First-principles data

r2SCAN+rVV10//rev-vdW-DF2 run on CH3NH2 on Al-terminated Ni2Al3(10-11) (remark: the same calculation in rev-vdW-DF2 missed its lab check on binding energies) finished: harmonic free energy of adsorption at 10 Pa (200 °C) = -0.17 eV, harmonic free energy of adsorption at 10 Pa (300 °C) = 0.08 eV, harmonic free energy of adsorption at 10 Pa (400 °C) = 0.32 eV
rev-vdW-DF2 run on CF3CHCHC(CF3)O adsorbed on Al/Cu-terminated θ-CuAl2(101) (remark: this method missed its lab check on binding energies; the surface itself rearranges) finished: harmonic free energy of adsorption at 10 Pa (200 °C) = -0.76 eV, harmonic free energy of adsorption at 10 Pa (300 °C) = -0.45 eV, harmonic free energy of adsorption at 10 Pa (400 °C) = -0.15 eV
r2SCAN+rVV10//rev-vdW-DF2 run on AlH2(EtCp) adsorbed on Al/Ru-terminated RuAl(110) (remark: the same calculation in rev-vdW-DF2 missed its lab check on binding energies; an adsorbate's ring lies on the surface, and has nearly left its metal; the slab's lower magnetic state isn't used) finished: harmonic free energy of adsorption at 10 Pa (200 °C) = -3.46 eV, harmonic free energy of adsorption at 10 Pa (300 °C) = -3.14 eV, harmonic free energy of adsorption at 10 Pa (400 °C) = -2.83 eV
optB88-vdW//rev-vdW-DF2 run on Mo((CH3)3CN)2(N(CH3)2)2 adsorbed on Si-terminated Mo3Si(110) (remark: the same calculation in rev-vdW-DF2 missed its lab check on binding energies) finished: harmonic free energy of adsorption at 10 Pa (200 °C) = -1.34 eV, harmonic free energy of adsorption at 10 Pa (300 °C) = -0.94 eV, harmonic free energy of adsorption at 10 Pa (400 °C) = -0.53 eV